DFT results

HCOOH* → COOH* + H* on Ru(10-15) with 1.2 chd per nm², 1.69 nm² cell, chd: 1,3-cyclohexadiene; optB88-vdW//rev-vdW-DF2 (remark: the same calculation in rev-vdW-DF2 missed its lab check on clean surfaces' barriers; the clean surface was searched harder than the layer; the saddle is mainly another motion than the bond's breaking; the clean surface's cell may differ in width; the clean surface's value is doubtful); change in apparent activation energy relative to the clean surface, both measured from the gas phase 0.13 eV
CH3CH2OH* → CH2CH2OH* + H* on EtCp-precovered Ir(111) (1.9 EtCp/nm²), slab area 1.61 × 10⁻¹⁴ cm² per cell; rev-vdW-DF2 (remark: this method missed its lab check on clean surfaces' barriers; it binds differently on the clean surface; the clean surface's cell may differ in width); change in apparent activation energy relative to the clean surface, both measured from the gas phase 0.35 eV